Simulation summary

compound; system; theory; remark; result
amorphous Ga-Zn-O with Ga:Zn = 1:2; "O atom (bonded to 2 Ga and 1 Zn; to 2 Ga and 2 Zn without the defect; 3.98 Å from the defect) at interstitial H (charge +1; as a hydroxyl; nearest metals Zn at 2.3 Å, Zn at 2.4 Å, Ga at 2.5 Å, Zn at 2.5 Å and Zn at 2.6 Å)"; r2SCAN meta-GGA; "such values missed their lab check; a learned potential made the glass"; "¹⁷O C_Q 5.31 MHz; η (EFG) 0.39"
amorphous Ga-Zn oxide (Ga:Zn = 1:5); "O atom (bonded to 3 Zn; 2.86 Å from the defect) at an O vacancy holding one H (charge +1; as H on metal; the missing O was bonded to 4 Zn; nearest metals Zn at 1.7 Å, Zn at 2.1 Å, Zn at 2.8 Å, Zn at 3.2 Å and Zn at 3.6 Å)"; HSE06 on r²SCAN geometries; "such values missed their lab check; a learned potential made the glass; includes a lasting rearrangement of the glass"; ¹⁷O C_Q 4.99 MHz
InGaZnO4 quenched into the amorphous state at 270 K ps⁻¹; O atom (bonded to 1 In, 1 Ga and 1 Zn at 1.91 to 2.04 Å), defect-free quenched configuration #3; r2SCAN meta-GGA; "such values missed their lab check; a learned potential made the glass"; "¹⁷O C_Q 5.62 MHz; η (EFG) 0.47"
amorphous In-Zn oxide (In:Zn = 1:1); "O atom (bonded to 3 In and 1 Zn; 3.06 Å from the defect) at interstitial H (charge +1; as a hydroxyl; nearest metals Zn at 2.3 Å, Zn at 2.5 Å, In at 2.6 Å, Zn at 2.9 Å and In at 2.9 Å)"; r2SCAN meta-GGA; "such values missed their lab check; a learned potential made the glass"; "¹⁷O C_Q 2.87 MHz; η (EFG) 0.63"
a-In–Ga–Zn–O with cation ratio In:Ga:Zn = 5:1:3; "O atom (bonded to 4 In; to 3 In without the defect; 3.14 Å from the defect) at interstitial H (charge -1; as H on metal; nearest metals In at 1.9 Å, In at 2.1 Å, Ga at 2.2 Å, Zn at 3.0 Å and Zn at 3.1 Å)"; r2SCAN meta-GGA; "such values missed their lab check; a learned potential made the glass; usually not the lowest form at this charge"; "¹⁷O C_Q 2.61 MHz; η (EFG) 0.10"
amorphous In-Ga-Zn oxide (In:Ga:Zn = 2:1:1); "O atom (bonded to 3 In and 1 Ga; 3.33 Å from the defect) at an O vacancy holding two H (charge 0; as two H on metals; the missing O was bonded to 3 In and 1 Zn; nearest metals In at 2.0 Å, In at 2.2 Å, In at 2.3 Å, Zn at 3.1 Å and Ga at 3.6 Å)"; HSE06 on r²SCAN geometries; "such values missed their lab check; a learned potential made the glass"; ¹⁷O C_Q -2.77 MHz
a-In–Ga–Zn–O with cation ratio In:Ga:Zn = 1:3:2; "O atom (bonded to 2 Ga and 2 Zn; to 2 Ga and 1 Zn without the defect; 3.13 Å from the defect) at an O vacancy holding one H (charge -1; as H on metal; the missing O was bonded to 1 In, 1 Ga and 1 Zn; nearest metals Zn at 1.8 Å, In at 2.3 Å, Ga at 2.8 Å, Zn at 3.2 Å and Ga at 3.5 Å)"; r2SCAN meta-GGA; "such values missed their lab check; a learned potential made the glass; metals trap two of the electrons, and in HSE06 such forms are almost never as stable as charge +1; includes a lasting rearrangement of the glass"; "¹⁷O C_Q 4.34 MHz; η (EFG) 0.20"
a-In–Ga–Zn–O with cation ratio In:Ga:Zn = 1:2:1; O atom (bonded to 2 Ga and 1 Zn at 1.91 to 1.98 Å), defect-free quenched configuration #1; r²SCAN with semicore states; "such values missed their lab check; a learned potential made the glass"; ¹⁷O C_Q 3.50 MHz
In2O3 in the amorphous phase; "O atom (bonded to 4 In; 3.40 Å from the defect) at interstitial H (charge -1; as a hydroxyl; nearest metals In at 2.6 Å, In at 2.6 Å, In at 2.8 Å, In at 2.9 Å and In at 3.0 Å)"; r2SCAN meta-GGA; "such values missed their lab check; a learned potential made the glass; it may ionize in a larger cell; metals trap two of the electrons, and in HSE06 such forms are almost never as stable as charge +1; includes a lasting rearrangement of the glass"; "¹⁷O C_Q 2.66 MHz; η (EFG) 0.78"
a-In–Ga–Zn–O with cation ratio In:Ga:Zn = 1:1:2; "O atom (bonded to 2 In and 2 Zn; 3.07 Å from the defect) at interstitial H (charge -1; as H on metal; nearest metals Zn at 1.7 Å, Zn at 1.7 Å, Zn at 2.7 Å, In at 2.9 Å and Zn at 3.0 Å)"; HSE06 on r²SCAN geometries; "such values missed their lab check; a learned potential made the glass; usually not the lowest form at this charge"; ¹⁷O C_Q -3.68 MHz
amorphous In-Ga-O with In:Ga = 1:2; "O atom (bonded to 1 In and 2 Ga; 3.16 Å from the defect) at an O vacancy (charge 0; the missing O was bonded to 2 In and 1 Ga; nearest metals Ga at 1.6 Å, In at 1.9 Å, In at 2.4 Å, Ga at 3.0 Å and Ga at 3.4 Å)"; LAK on r²SCAN geometries; "such values missed their lab check; a learned potential made the glass"; ¹⁷O C_Q 4.59 MHz
amorphous In-Ga-Zn oxide (In:Ga:Zn = 2:2:1); O atom (bonded to 2 In and 1 Ga at 1.87 to 2.17 Å), defect-free, quenched sample 7; HSE06 on r²SCAN geometries; "such values missed their lab check; a learned potential made the glass"; ¹⁷O C_Q 5.80 MHz